DFT results

compound, symmetry, system, theory, result
SrPtCuGe2, I-4m2, -, MACE-MPA-0 (machine-learned potential), shear modulus (Hill average) 22.86 GPa; Young's modulus (Hill average) 62.02 GPa; elastic constant C11 128.6 GPa; elastic constant C12 24.70 GPa; elastic constant C13 60.58 GPa; elastic constant C33 100.1 GPa
CoPd5Si3, I-4m2, -, PET-OMat-S (machine-learned potential), shear modulus (Hill average) 49.81 GPa; Young's modulus (Hill average) 135.1 GPa; elastic constant C11 222.6 GPa; elastic constant C12 133.3 GPa; elastic constant C13 115.0 GPa; elastic constant C33 239.4 GPa
Fe2Pd3Ni, C2/m, -, MACE-MPA-0 (machine-learned potential), shear modulus (Hill average) 72.81 GPa; Young's modulus (Hill average) 190.8 GPa; Poisson's ratio (Hill average) 0.310; longitudinal speed of sound in a polycrystal 5.201 km/s; transverse speed of sound in a polycrystal 2.728 km/s; elastic Debye temperature 378.2 K
Ba2CdSb2, Cmc2_1, -, SevenNet-l3i5 (machine-learned potential), shear modulus (Hill average) 8.19 GPa; Young's modulus (Hill average) 21.81 GPa; Poisson's ratio (Hill average) 0.332; longitudinal speed of sound in a polycrystal 2.486 km/s; transverse speed of sound in a polycrystal 1.247 km/s; elastic Debye temperature 122.0 K
Ti3Co13, P-6m2, -, EAM (force field), shear modulus (Hill average) 53.15 GPa; Young's modulus (Hill average) 143.6 GPa; elastic constant C11 235.4 GPa; elastic constant C12 140.6 GPa; elastic constant C13 104.7 GPa; elastic constant C33 276.2 GPa
MoCo5PtAl, Amm2, -, MACE-MPA-0 (machine-learned potential), shear modulus (Hill average) 86.73 GPa; Young's modulus (Hill average) 228.8 GPa; Poisson's ratio (Hill average) 0.319; longitudinal speed of sound in a polycrystal 5.601 km/s; transverse speed of sound in a polycrystal 2.887 km/s; elastic Debye temperature 417.8 K
MoCu3Te4, P-43m, -, MACE-MPA-0 (machine-learned potential), shear modulus (Hill average) 17.83 GPa; Young's modulus (Hill average) 43.03 GPa; elastic constant C11 49.42 GPa; elastic constant C12 11.97 GPa; elastic constant C44 17.25 GPa; Poisson's ratio (Hill average) 0.207
Ti2SnP, P6_3/mmc, -, PET-OMat-S (machine-learned potential), shear modulus (Hill average) 49.97 GPa; Young's modulus (Hill average) 129.3 GPa; elastic constant C11 139.8 GPa; elastic constant C12 75.90 GPa; elastic constant C13 85.29 GPa; elastic constant C33 178.2 GPa
AlNbO4, P2/c, -, r2SCAN, shear modulus (Hill average) 96.31 GPa; Young's modulus (Hill average) 252.2 GPa; Poisson's ratio (Hill average) 0.309; longitudinal speed of sound in a polycrystal 8.292 km/s; transverse speed of sound in a polycrystal 4.355 km/s
double perovskite Cs2NaScCl6, Fm-3m, -, PBEsol+U+D3(BJ), shear modulus (Hill average) 15.42 GPa; Young's modulus (Hill average) 38.79 GPa; elastic constant C11 55.18 GPa; elastic constant C12 12.43 GPa; elastic constant C44 12.36 GPa
Mn2IrCo2PdGa2, Fmm2, -, MACE-MPA-0 (machine-learned potential), shear modulus (Hill average) 62.00 GPa; Young's modulus (Hill average) 167.0 GPa; highest zone-centre vibration of the computed cell 260.6 cm⁻¹; energy relative to the P-4m2 order 33.19 meV/atom; Poisson's ratio (Hill average) 0.347; longitudinal speed of sound in a polycrystal 5.058 km/s
Mg2HgZnSe4, R3m, -, PET-OMat-S (machine-learned potential), shear modulus (Hill average) 16.78 GPa; Young's modulus (Hill average) 44.87 GPa; elastic constant C11 72.13 GPa; elastic constant C12 33.37 GPa; elastic constant C13 30.47 GPa; elastic constant C33 79.85 GPa
CaLaPt2Ni6B2, P6/mmm, -, PET-OMat-S (machine-learned potential), shear modulus (Hill average) 59.56 GPa; Young's modulus (Hill average) 157.6 GPa; elastic constant C11 221.9 GPa; elastic constant C12 112.1 GPa; elastic constant C13 99.72 GPa; elastic constant C33 273.3 GPa
Ba4CoAu, C2/m, keeping the Ba4PtAu lattice, MACE-MPA-0 (machine-learned potential), shear modulus (Hill average) 5.14 GPa; Young's modulus (Hill average) 12.85 GPa; Poisson's ratio (Hill average) 0.250; longitudinal speed of sound in a polycrystal 1.848 km/s; transverse speed of sound in a polycrystal 1.067 km/s; elastic Debye temperature 96.12 K
Rb3K2LiSb2, R-3m, -, PET-OMat-S+D3(BJ) (machine-learned potential), shear modulus (Hill average) 6.98 GPa; Young's modulus (Hill average) 17.88 GPa; elastic constant C11 28.72 GPa; elastic constant C12 9.52 GPa; elastic constant C13 2.90 GPa; elastic constant C33 33.97 GPa
Mn2AlZn, P4/mmm, -, SevenNet-0 (machine-learned potential), shear modulus (Hill average) 27.15 GPa; Young's modulus (Hill average) 74.45 GPa; elastic constant C11 127.5 GPa; elastic constant C12 72.64 GPa; elastic constant C13 94.37 GPa; elastic constant C33 95.48 GPa